Compound	Symmetry	System	Functional	Remark	Result
GaInN2	P4/nmm	-	DFT (PBEsol)	doubtful: it includes the strain energy of another functional's geometry	ΔH_f 0.05 eV atom⁻¹
Li2TiMoO6	R3	on the lattice of Li2SnMoO6	DFT (PBE)	without LO-TO splitting	highest optical phonon frequency at Γ 853 1/cm